crystal  system  functional  remark  core-level O 1s binding energy (from the vacuum level of the adsorbate-free surface, calibrated to one measured line) [eV]  core-level O 1s binding-energy shift (relative to the substrate's own line) [eV]
α-cristobalite SiO2(101) with 4.9 single silanols per nm²  O atom (in C7H12NOZr; bonded to H and Zr; accepting an H bond from O, donating an H bond to O) of the adsorbed product of the step O-Zr(C5H5)(NMe2)2* + H2O → O-Zr(C5H5)(NMe2)(OH)* + HNMe2 (earlier: ZrCp(NMe2)3 binds at O-H and loses NMe2 as HNMe2), coverage 0.61 per nm²  PBEsol ΔSCF on r2SCAN+rVV10 geometries  its lab check passed, but had no case like this; the product may have lower forms  537.16  -0.78